Relaxed structures from a DFT study of CF2 adsorbed on AlN(0001), with OH on three in four of the top Al atoms and H2O on the rest

They can include metastable forms and reference structures, such as a clean host or a free molecule. Learned potentials proposed many of the starting structures, and made any amorphous part.

A slab (Al48CF2H24N48O12), relaxed in r2SCAN+rVV10 with the first 57 atoms held:
135
Lattice="10.7517 0 0 -5.3759 9.3113 0 0 0 28" pbc="T T F"
H 1.787 0.009 5.001
H -0.886 1.552 5
H 1.787 3.095 5.001
H 7.163 3.113 5
H 4.49 4.656 5.001
H 1.786 6.216 5.001
H 7.163 6.199 5.001
H -0.886 7.76 5.001
H 1.787 9.302 5.001
N 7.169 0.002 6.023
N 4.48 1.552 6.023
N 9.854 1.552 6.022
N 1.793 3.105 6.023
N 7.169 3.102 6.023
N -0.896 4.656 6.023
N 4.478 4.656 6.023
N -3.583 6.209 6.023
N 1.793 6.206 6.023
N -0.898 7.76 6.023
N 4.48 7.759 6.023
N -3.583 9.31 6.023
Al 3.62 0.064 6.588
Al 0.896 1.552 6.617
Al 6.199 1.552 6.587
Al 3.621 3.04 6.587
Al -1.756 3.167 6.588
Al 0.823 4.655 6.587
Al 6.272 4.655 6.618
Al -1.755 6.144 6.587
Al 3.62 6.271 6.587
Al 0.896 7.76 6.617
Al 6.199 7.759 6.587
Al 3.621 9.248 6.588
N 3.584 0 8.482
N 8.96 0 8.482
N 0.896 1.552 8.482
N 6.272 1.552 8.482
N -1.792 3.104 8.482
N 3.584 3.104 8.482
N 0.896 4.656 8.482
N 6.272 4.656 8.482
N -1.792 6.207 8.482
N 3.584 6.207 8.482
N -4.48 7.759 8.482
N 0.896 7.759 8.482
Al 1.792 0 9.071
Al 7.168 0 9.071
Al -0.896 1.552 9.071
Al 4.48 1.552 9.071
Al 1.792 3.104 9.071
Al 7.168 3.104 9.071
Al -0.896 4.656 9.071
Al 4.48 4.656 9.071
Al -3.584 6.207 9.071
Al 1.792 6.207 9.071
Al -0.896 7.759 9.071
Al 4.48 7.759 9.071
N 1.785 0.006 10.945
N 9.845 1.555 10.945
N -3.581 6.201 10.945
N 4.482 7.759 10.947
N 4.486 1.553 10.952
N 1.799 3.101 10.95
N 7.163 3.107 10.953
N -0.888 4.652 10.954
N 4.483 4.657 10.956
N 1.789 6.212 10.965
N -0.89 7.762 10.959
N 1.785 9.303 10.958
Al 3.579 0.01 11.547
Al 0.88 1.56 11.551
Al 6.277 1.552 11.584
Al 3.593 3.099 11.577
Al 8.953 3.106 11.573
Al 0.903 4.646 11.57
Al 6.274 4.657 11.579
Al -1.79 6.201 11.557
Al 3.591 6.212 11.566
Al 0.896 7.762 11.592
Al 6.274 7.753 11.551
Al 3.581 9.309 11.569
N 3.556 0.006 13.425
N 0.865 1.562 13.413
N -1.78 6.2 13.431
N -4.465 7.755 13.424
N 3.579 9.3 13.438
N 6.284 1.549 13.464
N -1.801 3.122 13.453
N 3.608 3.091 13.465
N 0.919 4.635 13.463
N 6.271 4.673 13.456
N 3.588 6.219 13.451
N 0.883 7.745 13.51
Al 1.758 0.014 13.96
Al -0.887 4.649 14.043
Al 1.807 6.188 14.015
Al -0.93 7.761 14.003
Al 7.182 0.01 14.107
Al 4.496 1.527 14.083
Al 9.826 1.556 14.067
Al 1.809 3.062 14.064
Al 7.16 3.121 14.095
Al 4.491 4.66 14.05
Al -3.574 6.213 14.068
Al 4.497 7.777 14.061
O 1.54 0.115 15.798
O 7.18 0.095 15.849
O 4.471 1.184 15.816
O 9.779 1.585 15.801
O 1.823 2.744 15.795
O 6.973 3.339 15.816
O 4.311 4.824 15.803
O -0.773 4.913 15.771
O 2.085 6.068 15.845
O -3.452 6.426 15.814
O -1.211 7.87 15.822
O 4.648 7.93 15.812
H 1.511 1.097 16.034
H -4.708 8.991 16.034
H 2.975 5.609 16.054
H -2.063 7.384 16.067
H -1.226 8.849 16.067
H 9.157 0.957 16.184
H 5.333 1.272 16.243
H 5.031 7.151 16.235
H 2.638 2.948 16.265
H 7.468 5.614 16.312
H 2.185 8.675 16.344
H 7.479 2.765 16.397
H 4.972 4.387 16.355
H 1.402 5.728 16.465
H -0.486 3.33 17.034
C -0.664 4.402 16.968
F 0.42 5.048 17.635
F -1.75 4.733 17.745

A slab (Al48CF2H24N48O12), relaxed in r2SCAN+rVV10 with the first 57 atoms held:
135
Lattice="10.7517 0 0 -5.3759 9.3113 0 0 0 28" pbc="T T F"
H 1.787 0.009 5.001
H -0.886 1.552 5
H 1.787 3.095 5.001
H 7.163 3.113 5
H 4.49 4.656 5.001
H 1.786 6.216 5.001
H 7.163 6.199 5.001
H -0.886 7.76 5.001
H 1.787 9.302 5.001
N 7.169 0.002 6.023
N 4.48 1.552 6.023
N 9.854 1.552 6.022
N 1.793 3.105 6.023
N 7.169 3.102 6.023
N -0.896 4.656 6.023
N 4.478 4.656 6.023
N -3.583 6.209 6.023
N 1.793 6.206 6.023
N -0.898 7.76 6.023
N 4.48 7.759 6.023
N -3.583 9.31 6.023
Al 3.62 0.064 6.588
Al 0.896 1.552 6.617
Al 6.199 1.552 6.587
Al 3.621 3.04 6.587
Al -1.756 3.167 6.588
Al 0.823 4.655 6.587
Al 6.272 4.655 6.618
Al -1.755 6.144 6.587
Al 3.62 6.271 6.587
Al 0.896 7.76 6.617
Al 6.199 7.759 6.587
Al 3.621 9.248 6.588
N 3.584 0 8.482
N 8.96 0 8.482
N 0.896 1.552 8.482
N 6.272 1.552 8.482
N -1.792 3.104 8.482
N 3.584 3.104 8.482
N 0.896 4.656 8.482
N 6.272 4.656 8.482
N -1.792 6.207 8.482
N 3.584 6.207 8.482
N -4.48 7.759 8.482
N 0.896 7.759 8.482
Al 1.792 0 9.071
Al 7.168 0 9.071
Al -0.896 1.552 9.071
Al 4.48 1.552 9.071
Al 1.792 3.104 9.071
Al 7.168 3.104 9.071
Al -0.896 4.656 9.071
Al 4.48 4.656 9.071
Al -3.584 6.207 9.071
Al 1.792 6.207 9.071
Al -0.896 7.759 9.071
Al 4.48 7.759 9.071
N 1.782 0.006 10.946
N 4.486 1.555 10.95
N 4.482 4.655 10.948
N -0.896 7.762 10.948
N 4.488 7.757 10.945
N -0.902 1.565 10.958
N 1.793 3.095 10.951
N 7.171 3.111 10.961
N -0.896 4.655 10.966
N 1.787 6.207 10.951
N 7.168 6.201 10.955
N 1.793 9.3 10.951
Al 3.574 0.006 11.55
Al 0.888 1.552 11.584
Al 6.281 1.551 11.55
Al -1.796 3.112 11.601
Al 3.586 3.106 11.567
Al 0.903 4.645 11.567
Al 6.264 4.657 11.585
Al -1.791 6.214 11.566
Al 3.587 6.209 11.559
Al -4.475 7.759 11.57
Al 0.889 7.753 11.567
Al 3.597 9.307 11.551
N 3.566 0.02 13.415
N 6.294 1.532 13.43
N 3.596 3.094 13.448
N 0.911 4.637 13.447
N 3.579 6.212 13.425
N -4.462 7.75 13.449
N 3.597 9.297 13.419
N 0.866 1.548 13.459
N -1.802 3.134 13.525
N 6.253 4.66 13.466
N -1.784 6.227 13.452
N 0.886 7.753 13.458
Al 4.484 1.543 13.985
Al -0.87 4.692 14.026
Al 1.806 6.2 14.033
Al 7.168 6.204 14.041
Al 1.815 9.29 13.967
Al 1.779 0.003 14.078
Al 9.839 1.533 14.081
Al 1.801 3.069 14.087
Al 7.129 3.106 14.1
Al 4.449 4.661 14.089
Al 4.494 7.737 14.064
Al -0.909 7.8 14.066
O 9.554 1.287 15.804
O 4.72 1.411 15.808
O 1.795 2.86 15.813
O 6.802 2.89 15.819
O 4.172 4.614 15.813
O -0.565 4.957 15.838
O -3.382 5.936 15.771
O 1.66 6.216 15.808
O 4.489 7.586 15.8
O -0.879 8.059 15.807
O -3.569 9.224 15.824
O 2.003 9.22 15.819
H 8.244 0.414 16.043
H 5.568 1.946 16.031
H 0.353 5.424 15.995
H 4.806 0.445 16.051
H 1.82 0.801 16.216
H 2.413 5.749 16.204
H -1.769 8.244 16.151
H 2.056 8.303 16.159
H 5.008 8.274 16.235
H 2.525 3.295 16.271
H 4.557 5.334 16.325
H 6.687 3.666 16.378
H -1.227 5.42 16.385
H -0.906 1.931 16.454
C -3.559 6.292 17.015
H -3.903 7.311 17.192
F 6.331 5.415 17.654
F -2.351 6.128 17.708

A slab (Al48CF2H24N48O12), relaxed in r2SCAN+rVV10 with the first 57 atoms held:
135
Lattice="10.7517 0 0 -5.3759 9.3113 0 0 0 28" pbc="T T F"
H 1.787 0.009 5.001
H -0.886 1.552 5
H 1.787 3.095 5.001
H 7.163 3.113 5
H 4.49 4.656 5.001
H 1.786 6.216 5.001
H 7.163 6.199 5.001
H -0.886 7.76 5.001
H 1.787 9.302 5.001
N 7.169 0.002 6.023
N 4.48 1.552 6.023
N 9.854 1.552 6.022
N 1.793 3.105 6.023
N 7.169 3.102 6.023
N -0.896 4.656 6.023
N 4.478 4.656 6.023
N -3.583 6.209 6.023
N 1.793 6.206 6.023
N -0.898 7.76 6.023
N 4.48 7.759 6.023
N -3.583 9.31 6.023
Al 3.62 0.064 6.588
Al 0.896 1.552 6.617
Al 6.199 1.552 6.587
Al 3.621 3.04 6.587
Al -1.756 3.167 6.588
Al 0.823 4.655 6.587
Al 6.272 4.655 6.618
Al -1.755 6.144 6.587
Al 3.62 6.271 6.587
Al 0.896 7.76 6.617
Al 6.199 7.759 6.587
Al 3.621 9.248 6.588
N 3.584 0 8.482
N 8.96 0 8.482
N 0.896 1.552 8.482
N 6.272 1.552 8.482
N -1.792 3.104 8.482
N 3.584 3.104 8.482
N 0.896 4.656 8.482
N 6.272 4.656 8.482
N -1.792 6.207 8.482
N 3.584 6.207 8.482
N -4.48 7.759 8.482
N 0.896 7.759 8.482
Al 1.792 0 9.071
Al 7.168 0 9.071
Al -0.896 1.552 9.071
Al 4.48 1.552 9.071
Al 1.792 3.104 9.071
Al 7.168 3.104 9.071
Al -0.896 4.656 9.071
Al 4.48 4.656 9.071
Al -3.584 6.207 9.071
Al 1.792 6.207 9.071
Al -0.896 7.759 9.071
Al 4.48 7.759 9.071
N 1.783 0.009 10.946
N 9.85 1.554 10.942
N 7.16 3.109 10.948
N -3.577 6.199 10.944
N 4.484 7.753 10.944
N 4.481 1.555 10.953
N 1.795 3.109 10.961
N -0.884 4.65 10.954
N 4.483 4.654 10.956
N 1.785 6.21 10.966
N -0.892 7.763 10.958
N 1.79 9.304 10.957
Al 3.576 0.01 11.546
Al 6.277 7.749 11.546
Al 0.883 1.565 11.557
Al 6.274 1.556 11.565
Al 3.589 3.104 11.588
Al 8.95 3.108 11.565
Al 0.898 4.654 11.606
Al 6.272 4.659 11.584
Al -1.785 6.195 11.558
Al 3.587 6.205 11.569
Al 0.896 7.758 11.581
Al 3.593 9.304 11.55
N 3.55 0.008 13.427
N 6.281 1.541 13.446
N 0.861 1.563 13.426
N 8.935 3.106 13.433
N -1.766 6.197 13.429
N 3.588 6.213 13.442
N -4.459 7.75 13.416
N 3.595 9.29 13.421
N 3.602 3.092 13.479
N 0.908 4.654 13.517
N 6.278 4.673 13.463
N 0.881 7.77 13.493
Al 1.755 0.01 13.962
Al 7.19 0.007 14.008
Al 9.818 1.556 14.037
Al -0.928 7.762 13.981
Al 4.49 1.526 14.073
Al 1.8 3.073 14.095
Al 7.153 3.107 14.085
Al -0.912 4.629 14.099
Al 4.486 4.668 14.08
Al -3.559 6.217 14.066
Al 1.812 6.217 14.085
Al 4.506 7.751 14.05
O 1.523 0.072 15.794
O 4.575 1.135 15.792
O 9.563 1.431 15.777
O 1.76 2.695 15.811
O 6.894 3.033 15.815
O -1.157 4.486 15.822
O 4.355 4.827 15.822
O -3.348 6.416 15.813
O 1.996 6.429 15.843
O -1.14 7.886 15.81
O 4.718 7.887 15.8
O 2.083 9.23 15.845
H 8.298 0.475 16.047
H -2.029 7.474 16.048
H -4.716 8.9 16.025
H 1.505 1.043 16.063
H 2.811 5.979 16.14
H 2.227 8.295 16.128
H -1.08 8.873 16.055
H -1.099 2.279 16.232
H -2.824 5.674 16.159
H 4.987 7.056 16.215
H 5.316 1.546 16.259
H 5.036 4.359 16.321
H 2.408 3.11 16.388
H 7.609 3.373 16.361
H -0.527 4.899 16.455
C 0.766 5.76 17.592
F 1.794 5.144 18.143
F 0.757 6.952 18.136

A slab (Al48CF2H24N48O12), relaxed in r2SCAN+rVV10 with the first 57 atoms held:
135
Lattice="10.7517 0 0 -5.3759 9.3113 0 0 0 28" pbc="T T F"
H 1.787 0.009 5.001
H -0.886 1.552 5
H 1.787 3.095 5.001
H 7.163 3.113 5
H 4.49 4.656 5.001
H 1.786 6.216 5.001
H 7.163 6.199 5.001
H -0.886 7.76 5.001
H 1.787 9.302 5.001
N 7.169 0.002 6.023
N 4.48 1.552 6.023
N 9.854 1.552 6.022
N 1.793 3.105 6.023
N 7.169 3.102 6.023
N -0.896 4.656 6.023
N 4.478 4.656 6.023
N -3.583 6.209 6.023
N 1.793 6.206 6.023
N -0.898 7.76 6.023
N 4.48 7.759 6.023
N -3.583 9.31 6.023
Al 3.62 0.064 6.588
Al 0.896 1.552 6.617
Al 6.199 1.552 6.587
Al 3.621 3.04 6.587
Al -1.756 3.167 6.588
Al 0.823 4.655 6.587
Al 6.272 4.655 6.618
Al -1.755 6.144 6.587
Al 3.62 6.271 6.587
Al 0.896 7.76 6.617
Al 6.199 7.759 6.587
Al 3.621 9.248 6.588
N 3.584 0 8.482
N 8.96 0 8.482
N 0.896 1.552 8.482
N 6.272 1.552 8.482
N -1.792 3.104 8.482
N 3.584 3.104 8.482
N 0.896 4.656 8.482
N 6.272 4.656 8.482
N -1.792 6.207 8.482
N 3.584 6.207 8.482
N -4.48 7.759 8.482
N 0.896 7.759 8.482
Al 1.792 0 9.071
Al 7.168 0 9.071
Al -0.896 1.552 9.071
Al 4.48 1.552 9.071
Al 1.792 3.104 9.071
Al 7.168 3.104 9.071
Al -0.896 4.656 9.071
Al 4.48 4.656 9.071
Al -3.584 6.207 9.071
Al 1.792 6.207 9.071
Al -0.896 7.759 9.071
Al 4.48 7.759 9.071
N 1.786 0.004 10.949
N 9.849 1.558 10.946
N 7.167 6.196 10.946
N -0.895 7.769 10.945
N 4.486 7.755 10.946
N 4.484 1.556 10.957
N 1.795 3.101 10.954
N 7.164 3.106 10.961
N -0.887 4.655 10.961
N 4.482 4.656 10.953
N 1.787 6.208 10.956
N 1.788 9.307 10.956
Al -1.79 6.216 11.55
Al 3.591 9.305 11.549
Al 3.581 0.01 11.563
Al 0.884 1.557 11.559
Al 6.271 1.551 11.579
Al -1.795 3.108 11.571
Al 3.588 3.106 11.585
Al 0.908 4.649 11.581
Al 6.266 4.655 11.586
Al 3.584 6.208 11.567
Al -4.474 7.749 11.554
Al 0.889 7.756 11.572
N 3.559 0.018 13.441
N 0.859 1.548 13.425
N -1.778 6.222 13.416
N 3.579 6.217 13.44
N -4.455 7.737 13.433
N 3.593 9.293 13.418
N 6.285 1.538 13.479
N -1.795 3.127 13.468
N 3.589 3.11 13.466
N 0.914 4.639 13.484
N 6.264 4.653 13.47
N 0.882 7.761 13.454
Al 1.768 0.002 13.979
Al -0.884 4.68 13.985
Al 4.5 7.747 14.046
Al 1.809 9.289 13.995
Al 9.824 1.543 14.057
Al 4.469 1.556 14.101
Al 1.798 3.059 14.091
Al 7.159 3.104 14.076
Al 4.463 4.673 14.087
Al -3.557 6.192 14.062
Al 1.798 6.218 14.068
Al -0.911 7.785 14.068
O 1.483 0.034 15.81
O 9.562 1.328 15.773
O 4.42 1.598 15.837
O 1.725 2.714 15.814
O 7.218 3.216 15.811
O -0.894 4.922 15.831
O 4.326 4.916 15.816
O -3.208 6.123 15.801
O 1.737 6.355 15.828
O 4.683 7.811 15.798
O -0.864 7.888 15.804
O 2.017 9.099 15.83
H -1.771 5.405 16.035
H -4.729 8.83 16.048
H 8.287 0.176 16.075
H 1.414 1 16.071
H -0.145 5.477 16.145
H 1.945 8.141 16.102
H 4.505 0.724 16.241
H 2.44 5.838 16.249
H 4.65 6.931 16.202
H 2.574 2.777 16.269
H -1.693 7.732 16.269
H -1.179 2.06 16.397
H 4.719 4.295 16.439
H 6.894 5.719 16.386
C 6.976 2.871 17.042
H 6.442 1.933 17.195
F 6.219 3.873 17.676
F 8.146 2.838 17.779

A slab (Al48CF2H24N48O12), relaxed in r2SCAN+rVV10 with the first 57 atoms held:
135
Lattice="10.7517 0 0 -5.3759 9.3113 0 0 0 28" pbc="T T F"
H 1.787 0.009 5.001
H -0.886 1.552 5
H 1.787 3.095 5.001
H 7.163 3.113 5
H 4.49 4.656 5.001
H 1.786 6.216 5.001
H 7.163 6.199 5.001
H -0.886 7.76 5.001
H 1.787 9.302 5.001
N 7.169 0.002 6.023
N 4.48 1.552 6.023
N 9.854 1.552 6.022
N 1.793 3.105 6.023
N 7.169 3.102 6.023
N -0.896 4.656 6.023
N 4.478 4.656 6.023
N -3.583 6.209 6.023
N 1.793 6.206 6.023
N -0.898 7.76 6.023
N 4.48 7.759 6.023
N -3.583 9.31 6.023
Al 3.62 0.064 6.588
Al 0.896 1.552 6.617
Al 6.199 1.552 6.587
Al 3.621 3.04 6.587
Al -1.756 3.167 6.588
Al 0.823 4.655 6.587
Al 6.272 4.655 6.618
Al -1.755 6.144 6.587
Al 3.62 6.271 6.587
Al 0.896 7.76 6.617
Al 6.199 7.759 6.587
Al 3.621 9.248 6.588
N 3.584 0 8.482
N 8.96 0 8.482
N 0.896 1.552 8.482
N 6.272 1.552 8.482
N -1.792 3.104 8.482
N 3.584 3.104 8.482
N 0.896 4.656 8.482
N 6.272 4.656 8.482
N -1.792 6.207 8.482
N 3.584 6.207 8.482
N -4.48 7.759 8.482
N 0.896 7.759 8.482
Al 1.792 0 9.071
Al 7.168 0 9.071
Al -0.896 1.552 9.071
Al 4.48 1.552 9.071
Al 1.792 3.104 9.071
Al 7.168 3.104 9.071
Al -0.896 4.656 9.071
Al 4.48 4.656 9.071
Al -3.584 6.207 9.071
Al 1.792 6.207 9.071
Al -0.896 7.759 9.071
Al 4.48 7.759 9.071
N 1.782 0.01 10.946
N 9.847 1.556 10.944
N 7.171 6.197 10.945
N 4.483 7.754 10.943
N 4.485 1.555 10.954
N 1.796 3.106 10.959
N 7.163 3.109 10.952
N -0.884 4.651 10.958
N 4.483 4.653 10.954
N 1.788 6.212 10.962
N -0.897 7.762 10.955
N 1.788 9.305 10.956
Al 3.575 0.011 11.546
Al 6.275 7.75 11.545
Al 0.88 1.564 11.559
Al 6.277 1.556 11.572
Al 3.59 3.103 11.586
Al 8.952 3.108 11.572
Al 0.905 4.655 11.594
Al 6.269 4.656 11.587
Al -1.79 6.197 11.556
Al 3.588 6.206 11.57
Al 0.892 7.758 11.575
Al 3.591 9.305 11.553
N 3.55 0.009 13.426
N 0.857 1.563 13.429
N 8.946 3.118 13.45
N -1.776 6.195 13.433
N 3.591 6.213 13.442
N -4.46 7.75 13.413
N 3.59 9.292 13.424
N 6.289 1.545 13.459
N 3.601 3.09 13.475
N 0.921 4.656 13.5
N 6.27 4.666 13.466
N 0.87 7.767 13.476
Al 1.754 0.009 13.963
Al -0.933 7.763 13.983
Al 1.808 9.308 14.006
Al 4.491 1.527 14.076
Al 9.814 1.554 14.055
Al 1.802 3.071 14.084
Al 7.159 3.118 14.103
Al -0.886 4.648 14.056
Al 4.478 4.667 14.086
Al -3.573 6.209 14.067
Al 1.815 6.225 14.082
Al 4.504 7.753 14.055
O 1.508 0.06 15.792
O 4.525 1.137 15.794
O 9.517 1.392 15.773
O 1.744 2.726 15.807
O 6.908 3.188 15.835
O -1.026 4.609 15.794
O 4.354 4.793 15.829
O -3.424 6.442 15.808
O 1.921 6.501 15.823
O -1.179 7.844 15.805
O 4.72 7.889 15.804
O 2.017 9.096 15.832
H 2.047 8.095 16.037
H -4.734 8.873 16.013
H 8.251 0.224 16.098
H 1.489 1.019 16.075
H -2.041 7.377 16.059
H -1.152 8.809 16.088
H 2.679 6.054 16.228
H 5.003 7.058 16.209
H 5.223 1.57 16.3
H 5.058 4.342 16.311
H -3.225 5.652 16.324
H -0.931 2.053 16.407
H 7.613 2.873 16.406
H 2.448 3.092 16.352
C -0.564 4.684 17.012
H 0.481 4.976 17.123
F -0.725 3.447 17.659
F -1.336 5.542 17.767

A slab (Al48CF2H24N48O12), relaxed in r2SCAN+rVV10 with the first 57 atoms held:
135
Lattice="10.7517 0 0 -5.3759 9.3113 0 0 0 28" pbc="T T F"
H 1.787 0.009 5.001
H -0.886 1.552 5
H 1.787 3.095 5.001
H 7.163 3.113 5
H 4.49 4.656 5.001
H 1.786 6.216 5.001
H 7.163 6.199 5.001
H -0.886 7.76 5.001
H 1.787 9.302 5.001
N 7.169 0.002 6.023
N 4.48 1.552 6.023
N 9.854 1.552 6.022
N 1.793 3.105 6.023
N 7.169 3.102 6.023
N -0.896 4.656 6.023
N 4.478 4.656 6.023
N -3.583 6.209 6.023
N 1.793 6.206 6.023
N -0.898 7.76 6.023
N 4.48 7.759 6.023
N -3.583 9.31 6.023
Al 3.62 0.064 6.588
Al 0.896 1.552 6.617
Al 6.199 1.552 6.587
Al 3.621 3.04 6.587
Al -1.756 3.167 6.588
Al 0.823 4.655 6.587
Al 6.272 4.655 6.618
Al -1.755 6.144 6.587
Al 3.62 6.271 6.587
Al 0.896 7.76 6.617
Al 6.199 7.759 6.587
Al 3.621 9.248 6.588
N 3.584 0 8.482
N 8.96 0 8.482
N 0.896 1.552 8.482
N 6.272 1.552 8.482
N -1.792 3.104 8.482
N 3.584 3.104 8.482
N 0.896 4.656 8.482
N 6.272 4.656 8.482
N -1.792 6.207 8.482
N 3.584 6.207 8.482
N -4.48 7.759 8.482
N 0.896 7.759 8.482
Al 1.792 0 9.071
Al 7.168 0 9.071
Al -0.896 1.552 9.071
Al 4.48 1.552 9.071
Al 1.792 3.104 9.071
Al 7.168 3.104 9.071
Al -0.896 4.656 9.071
Al 4.48 4.656 9.071
Al -3.584 6.207 9.071
Al 1.792 6.207 9.071
Al -0.896 7.759 9.071
Al 4.48 7.759 9.071
N 1.781 0.009 10.945
N -0.896 1.554 10.95
N 7.166 3.106 10.948
N -3.577 6.199 10.941
N 4.483 7.753 10.95
N 4.48 1.556 10.958
N 1.797 3.105 10.966
N -0.887 4.647 10.952
N 4.482 4.653 10.955
N 1.783 6.213 10.957
N -0.898 7.765 10.952
N 1.791 9.307 10.956
Al -4.468 7.752 11.548
Al 3.568 0.009 11.557
Al 0.888 1.558 11.581
Al 6.273 1.557 11.566
Al 3.591 3.105 11.593
Al 8.956 3.104 11.577
Al 0.896 4.657 11.588
Al 6.277 4.656 11.573
Al -1.785 6.196 11.554
Al 3.579 6.202 11.559
Al 0.888 7.762 11.569
Al 3.592 9.31 11.55
N 3.543 0.008 13.431
N 6.281 1.544 13.449
N 6.283 4.662 13.441
N -1.765 6.194 13.423
N 3.572 6.209 13.438
N -4.464 7.74 13.416
N 3.595 9.29 13.432
N 0.875 1.568 13.46
N 3.606 3.104 13.499
N 8.948 3.101 13.454
N 0.91 4.663 13.483
N 0.87 7.777 13.464
Al 7.177 0.001 13.996
Al 4.502 7.741 13.976
Al -0.934 7.764 13.988
Al 1.749 0.001 14.062
Al 4.486 1.519 14.074
Al 9.831 1.55 14.081
Al 1.8 3.101 14.062
Al 7.159 3.109 14.084
Al -0.895 4.638 14.09
Al 4.503 4.682 14.071
Al -3.556 6.202 14.057
Al 1.789 6.226 14.074
O 4.517 1.187 15.799
O 9.517 1.331 15.799
O 1.671 3.013 15.802
O 6.905 3.123 15.818
O -1.05 4.525 15.827
O 4.568 4.971 15.812
O -3.335 6.333 15.806
O 1.788 6.551 15.802
O 4.71 7.604 15.807
O -1.2 7.846 15.812
O -3.896 9.123 15.784
O 1.993 9.12 15.823
H 4.76 6.621 16.04
H -2.092 7.395 16.018
H 5.564 8.092 16.048
H 8.207 0.283 16.105
H 1.993 8.128 16.055
H -1.194 8.806 16.09
H 5.32 4.513 16.219
H -2.851 5.568 16.155
H 5.256 1.591 16.273
H 1.498 0.566 16.382
H -0.909 2.009 16.399
H 7.69 3.141 16.371
H -0.342 4.837 16.397
H 2.139 5.93 16.448
C 2.2 3.109 16.989
H 3.289 3.106 17.047
F 1.755 4.271 17.626
F 1.725 2.082 17.792

A slab (Al48H24N48O12), relaxed in r2SCAN+rVV10 with the first 57 atoms held:
132
Lattice="10.7517 0 0 -5.3759 9.3113 0 0 0 28" pbc="T T F"
H 1.787 0.009 5.001
H -0.886 1.552 5
H 1.787 3.095 5.001
H 7.163 3.113 5
H 4.49 4.656 5.001
H 1.786 6.216 5.001
H 7.163 6.199 5.001
H -0.886 7.76 5.001
H 1.787 9.302 5.001
N 7.169 0.002 6.023
N 4.48 1.552 6.023
N 9.854 1.552 6.022
N 1.793 3.105 6.023
N 7.169 3.102 6.023
N -0.896 4.656 6.023
N 4.478 4.656 6.023
N -3.583 6.209 6.023
N 1.793 6.206 6.023
N -0.898 7.76 6.023
N 4.48 7.759 6.023
N -3.583 9.31 6.023
Al 3.62 0.064 6.588
Al 0.896 1.552 6.617
Al 6.199 1.552 6.587
Al 3.621 3.04 6.587
Al -1.756 3.167 6.588
Al 0.823 4.655 6.587
Al 6.272 4.655 6.618
Al -1.755 6.144 6.587
Al 3.62 6.271 6.587
Al 0.896 7.76 6.617
Al 6.199 7.759 6.587
Al 3.621 9.248 6.588
N 3.584 0 8.482
N 8.96 0 8.482
N 0.896 1.552 8.482
N 6.272 1.552 8.482
N -1.792 3.104 8.482
N 3.584 3.104 8.482
N 0.896 4.656 8.482
N 6.272 4.656 8.482
N -1.792 6.207 8.482
N 3.584 6.207 8.482
N -4.48 7.759 8.482
N 0.896 7.759 8.482
Al 1.792 0 9.071
Al 7.168 0 9.071
Al -0.896 1.552 9.071
Al 4.48 1.552 9.071
Al 1.792 3.104 9.071
Al 7.168 3.104 9.071
Al -0.896 4.656 9.071
Al 4.48 4.656 9.071
Al -3.584 6.207 9.071
Al 1.792 6.207 9.071
Al -0.896 7.759 9.071
Al 4.48 7.759 9.071
N 1.781 0.011 10.945
N -0.898 1.554 10.948
N 7.164 3.106 10.948
N -3.576 6.199 10.942
N 4.484 7.753 10.95
N 4.48 1.556 10.957
N 1.798 3.105 10.962
N -0.886 4.647 10.953
N 4.482 4.653 10.954
N 1.784 6.211 10.959
N -0.897 7.764 10.954
N 1.79 9.306 10.957
Al -4.466 7.753 11.545
Al 3.592 9.31 11.548
Al 3.569 0.011 11.556
Al 0.888 1.563 11.58
Al 6.272 1.557 11.567
Al 3.588 3.105 11.595
Al 8.954 3.105 11.572
Al 0.9 4.652 11.594
Al 6.274 4.656 11.574
Al -1.784 6.195 11.555
Al 3.58 6.201 11.558
Al 0.889 7.759 11.573
N 3.545 0.009 13.431
N 8.942 3.103 13.447
N 6.281 4.665 13.445
N -1.764 6.193 13.427
N 3.577 6.211 13.436
N -4.46 7.741 13.413
N 3.594 9.289 13.43
N 6.281 1.542 13.452
N 0.868 1.571 13.453
N 3.609 3.105 13.494
N 0.913 4.659 13.489
N 0.87 7.772 13.473
Al 1.748 0.008 14.048
Al 7.178 0 13.996
Al 4.506 7.743 13.967
Al -0.935 7.766 13.985
Al 4.483 1.525 14.074
Al 9.829 1.553 14.066
Al 1.802 3.093 14.114
Al 7.157 3.11 14.082
Al -0.891 4.633 14.083
Al 4.498 4.68 14.072
Al -3.555 6.203 14.055
Al 1.795 6.22 14.075
O 4.524 1.2 15.804
O 9.519 1.36 15.792
O 6.909 3.132 15.818
O -1.016 4.498 15.824
O 4.534 4.974 15.818
O -3.342 6.357 15.805
O 1.86 6.519 15.816
O 4.736 7.656 15.806
O -1.188 7.867 15.814
O 2.006 9.123 15.827
O -3.902 9.188 15.784
O 1.769 2.96 15.852
H -2.075 7.42 16.028
H 5.582 8.184 16.029
H 8.214 0.302 16.101
H 4.825 6.692 16.059
H 2.036 8.134 16.056
H -1.182 8.833 16.08
H 1.426 0.738 16.222
H 5.257 4.492 16.246
H -2.883 5.589 16.175
H 5.269 1.603 16.268
H -0.954 2.102 16.34
H 2.608 2.992 16.318
H -0.249 4.751 16.344
H 2.453 5.95 16.319
H 7.697 3.15 16.367
